* otherwise Br-saturated Si(001)(2×1), reaction SiH2Cl2(g) → SiHCl2* + H* (dissociative adsorption) at the two atoms of one dimer (bare Si and bare Si), slab model with a 2.36 nm² lateral cell: r2SCAN+rVV10 (remark: not checked against measurements) adsorption energy before reaction, E(adsorbed) − E(separated) -0.65 eV, E_rxn (product vs. separated reactants) -2.23 eV